{"formula": "bare Cu(111)", "case": "O atom (in CO; bonded to C) of reacted Fe(CO)5 (split into C4FeO4 (on Cu) and CO (on Cu)), coverage 1.14 per nm²", "xc": "RPBE ΔSCF on r2SCAN+rVV10 geometries", "remark": "its lab check passed, but had no case like this; other products may be lower", "core-level O 1s binding energy (from the Fermi level, calibrated to one measured line) [eV]": 531.37}
{"formula": "amorphous-phase InGaZnO4", "case": "In atom (bonded to 6 O; 2.79 Å from the defect) at interstitial H (charge -1; as a hydroxyl; nearest metals Ga at 2.5 Å, Ga at 2.7 Å, In at 2.8 Å, Ga at 3.2 Å and Zn at 3.2 Å)", "xc": "r2SCAN", "remark": "not checked against measurements; a learned potential made the glass; it may ionize in a larger cell; metals trap two of the electrons, and in HSE06 such forms are almost never as stable as charge +1; includes a lasting rearrangement of the glass; without the cell's charged background, about 0.2 eV higher per unit of positive charge; with the core hole its sign may differ", "initial-state In 1s binding-energy shift (relative to its element's mean in the defect-free film) [eV]": 0.14, "initial-state In 1s binding-energy shift (relative to the same atom without the defect) [eV]": -0.18}
{"formula": "gaseous Ir(acac)(chd)", "case": "name: (acetylacetonato)(1,3-cyclohexadiene)iridium", "xc": "ωB97M-V//ωB97X-D3(BJ)", "Ir 5d share of the orbital emptied by vertical ionization [%]": 86, "Ir 6s share of the orbital emptied by vertical ionization [%]": 9, "root-mean-square radius of the orbital emptied by vertical ionization [Å]": 1.2}
{"formula": "gaseous WF6", "case": "name: tungsten hexafluoride", "xc": "binary-encounter-Bethe (BEB) theory on Hartree-Fock orbitals with an ωB97M-V threshold", "remark": "not checked against measurements; Hartree-Fock's electronic state may differ from DFT's", "peak total electron-impact ionization cross section [Å²]": 8.70, "electron energy at the peak of the ionization cross section [eV]": 130}
{"formula": "CH3CHC* on Ni(111)", "xc": "r2SCAN+rVV10//rev-vdW-DF2", "remark": "the same calculation in rev-vdW-DF2 missed its lab check", "formation energy (against CH4(g) and H2(g)) [eV]": 2.79}
{"formula": "a-InGaZnO (In:Ga:Zn = 2:2:1)", "case": "O atom (bonded to 2 In and 1 Ga; 2.51 Å from the defect) at interstitial H (charge -1; as H on metal; nearest metals In at 1.9 Å, In at 2.0 Å, Ga at 2.8 Å, Ga at 3.0 Å and In at 3.3 Å)", "xc": "HSE06 on r2SCAN geometries", "remark": "such values missed their lab check; a learned potential made the glass; usually not the lowest form at this charge", "quadrupole coupling C_Q of ¹⁷O [MHz]": 5.49}
{"formula": "θ-Al2O3", "sg": "C2/m", "case": "N(O) center, charge +2, spin 1/2, on the O site with 3 Al at a mean 1.83 Å, about C1 symmetry, nucleus: O with 3 Al at 1.76 to 1.87 Å, 2.56 Å from the atom with the most spin", "xc": "HSE06", "net p spin on the atom (in its PAW sphere) [electrons]": 0.021}
{"formula": "monoclinic Ga2O3", "case": "N(O)–C(O) pair, charge 0, spin 1/2, on the O site with 3 Ga at a mean 1.87 Å and the O site with 3 Ga at a mean 1.87 Å, about Cs symmetry, nucleus: Ga with 4 O at 1.84 to 1.87 Å, 4.75 Å from the atom with the most spin, mean of 2 alike", "xc": "r2SCAN on HSE06 geometries", "remark": "this charge is never the stable one; the isotropic part lacks core polarization; in a test radical the isotropic part was over 25% off the all-electron value", "isotropic ⁶⁹Ga hyperfine coupling a [MHz]": 15.7, "axial ⁶⁹Ga hyperfine coupling b (A∥ = a + 2b) [MHz]": 1.62}
{"formula": "Sr4Ti3O10 member of the Ruddlesden-Popper homologous series", "case": "(001) film at +2% biaxial strain, space group Aea2, the ideal Ruddlesden-Popper cell's axes a ≤ b", "xc": "r2SCAN+rVV10", "remark": "not checked against measurements", "mean polar displacement of Ti along a [Å]": 0.086, "mean polar displacement of Ti along b [Å]": 0.086, "mean polar displacement of Ti along c [Å]": 0.000}
{"formula": "reaction MoH2(Cp)* → MoH2* + (Cp)* on Mo(110)", "xc": "RPBE//rev-vdW-DF2", "activation barrier from the adsorbed reactant [eV]": 0.98}
{"formula": "zinc-blende SiC", "case": "V(Si)–V(C) pair, 3C polytype, charge 0, spin 1, about C3v symmetry, nucleus: C with 4 Si at 1.88 to 1.91 Å, 2.98 Å from the atom with the most spin, mean of 6 alike", "xc": "HSE06", "principal ¹³C hyperfine value (smallest in size) [MHz]": 4.70, "principal ¹³C hyperfine value (middle in size) [MHz]": 4.74, "principal ¹³C hyperfine value (largest in size) [MHz]": 9.61, "core-polarization part of the isotropic ¹³C hyperfine coupling [MHz]": -1.56}
{"formula": "amorphous In-Ga oxide (In:Ga = 1:1)", "case": "In atom (bonded to 4 O; to 5 O without the defect; 3.89 Å from the defect) at an O vacancy holding one H (charge -1; as H on metal; the missing O was bonded to 1 In and 2 Ga; nearest metals In at 1.5 Å, Ga at 1.7 Å, Ga at 2.7 Å, Ga at 3.5 Å and In at 3.7 Å)", "xc": "r2SCAN", "remark": "such values missed their lab check, which had only other elements; a learned potential made the glass; metals trap two of the electrons, and in HSE06 such forms are almost never as stable as charge +1", "quadrupole coupling C_Q of ¹¹⁵In [MHz]": 267, "field-gradient asymmetry η": 0.41}
{"formula": "*BF3 → *BF2 + *F over Rh(211)", "xc": "RPBE//rev-vdW-DF2", "energy of the transition state relative to the gas-phase reactant [eV]": 1.05}
{"formula": "amorphous InGaO_x (In/Ga = 1/5)", "case": "Ga atom (bonded to 4 O; 3.40 Å from the defect) at interstitial H (charge +1; as a hydroxyl; nearest metals Ga at 2.4 Å, Ga at 2.5 Å, In at 2.5 Å, Ga at 2.8 Å and Ga at 2.9 Å)", "xc": "HSE06 on r2SCAN geometries", "remark": "such values missed their lab check; a learned potential made the glass", "quadrupole coupling C_Q of ⁷¹Ga [MHz]": 22.2}
{"formula": "quartz (SiO2)", "sg": "P3_221", "case": "Cr(Si) center, charge +1, spin 1/2, about C2 symmetry, nucleus: O with 1 Si at 1.67 Å and 1 Cr at 1.68 Å, 1.68 Å from the atom with the most spin, mean of 2 alike", "xc": "HSE06", "isotropic ¹⁷O hyperfine coupling a [MHz]": 0.36, "axial ¹⁷O hyperfine coupling b (A∥ = a + 2b) [MHz]": -11.3, "quadrupole coupling eQVzz/h of ¹⁷O [MHz]": -4.34, "field-gradient asymmetry η": 0.72, "net spin on the atom (in its Voronoi cell) [electrons]": 0.020, "net p spin on the atom (in its PAW sphere) [electrons]": 0.009}
{"formula": "amorphous TiO2 with 4.1 OH per nm²", "case": "reaction MoO2Cl2 → MoO2Cl* + Cl*, 1.46 nm² cell, gas at 10 Pa", "xc": "transition-state theory on optB88-vdW//r2SCAN+rVV10", "remark": "r2SCAN+rVV10 missed its lab check on sticking probabilities; one patch of a glass that a learned potential made; the product can fall back, so it assumes a further step that takes 1 s; with estimated vibrations", "log10 of the net rate per site in s⁻¹, ignoring competing reactions (150 °C)": -2.9, "log10 of the net rate per site in s⁻¹, ignoring competing reactions (250 °C)": -4.9, "log10 of the net rate per site in s⁻¹, ignoring competing reactions (350 °C)": -6.4, "log10 of the net rate per site in s⁻¹, ignoring competing reactions (450 °C)": -7.4}
{"formula": "hexagonal La2O3", "case": "Cu(i) center, with the pure elements as reservoirs", "xc": "rev-vdW-DF2 with HSE06 band edges", "remark": "a lower state may be missing; not checked against measurements", "formation energy with Fermi level in mid gap [eV]": 2.74, "most stable charge with Fermi level in mid gap [e]": 1}
{"formula": "TiSi2", "sg": "Fddd", "case": "Al on Ti's site", "xc": "PBEsol on r2SCAN geometries", "remark": "not checked against measurements", "solution energy (against bulk Al and bulk Ti) [eV]": 3.05}
{"formula": "monoclinic HfO2", "case": "V(O)–Ti(Hf) pair, charge -1, spin 1/2, on the O site with 3 Hf at a mean 2.08 Å, about C1 symmetry, nucleus: O with 3 Hf at 2.10 to 2.22 Å and 1 Ti at 2.19 Å, 2.19 Å from the atom with the most spin", "xc": "DD-PBE0 on HSE06 geometries", "isotropic ¹⁷O hyperfine coupling a [MHz]": 3.00, "axial ¹⁷O hyperfine coupling b (A∥ = a + 2b) [MHz]": 1.79, "quadrupole coupling eQVzz/h of ¹⁷O [MHz]": 0.90, "net spin on the atom (in its Voronoi cell) [electrons]": 0.015}
{"formula": "gas-phase reaction FeCpH(CO)2 → FeCpH(CO) + CO", "xc": "CCSD(T)//PBE0-D3(BJ)", "remark": "a large T1 diagnostic", "bond dissociation enthalpy at 298 K [kJ/mol]": 207.0}
{"formula": "pre-reactive complex of WOCl4 and N2H4 in their gas-phase addition to form W(NH2NH)(OH)Cl4", "case": "singlet", "xc": "PW6B95-D3(BJ)//ωB97X-D3(BJ)", "remark": "not checked against measurements", "enthalpy at 298 K relative to the separated reactants [kJ/mol]": -79.7}
{"formula": "gas-phase dissociative ionization e⁻ + SnMe3(vinyl) → SnMe3 + C2H3⁺ + 2 e⁻", "xc": "r2SCAN-D4//ωB97X-D3(BJ)", "remark": "not checked against measurements", "thermochemical threshold energy at 0 K [eV]": 11.76}
{"formula": "diamond cubic Si", "sg": "Fd-3m", "case": "Ca(Si) center, charge +1, 1 unpaired electron, Ca relaxed off the site, no free-carrier scattering, 1e20 defects/cm³", "xc": "r2SCAN + T-matrix and Boltzmann transport", "remark": "this method missed its lab check on dopants that give free carriers; leaves out scattering by the defect's spin or reorientation; rough, as its spin state depends on the k-points; rough, as an atom is too loosely held to be harmonic; its structure depends on the supercell's size", "mean phonon-defect scattering rate from the mass change alone (1 THz) [ns⁻¹]": 0.0049, "mean phonon-defect scattering rate from the mass change alone (1.5 THz) [ns⁻¹]": 0.027, "mean phonon-defect scattering rate from the mass change alone (2 THz) [ns⁻¹]": 0.10, "mean phonon-defect scattering rate from the mass change alone (3 THz) [ns⁻¹]": 0.97, "mean phonon-defect scattering rate from the mass change alone (4 THz) [ns⁻¹]": 6.9, "mean phonon-defect scattering rate from the mass change alone (6 THz) [ns⁻¹]": 7.2}
{"formula": "TiOsSi", "sg": "Ima2", "case": "r2SCAN structure, axes c < a < b", "xc": "LAK + Boltzmann transport with a constant mean free path", "remark": "not checked against measurements", "transverse orbital magnetoresistance Δρ/ρ (averaged over three axes, with field times mean free path at 100 T nm) [%]": 1.9, "transverse orbital magnetoresistance Δρ/ρ (averaged over three axes, with field times mean free path at 1000 T nm) [%]": 53, "longitudinal orbital magnetoresistance Δρ/ρ (averaged over three axes, with field times mean free path at 100 T nm) [%]": 0.58, "longitudinal orbital magnetoresistance Δρ/ρ (averaged over three axes, with field times mean free path at 1000 T nm) [%]": 12}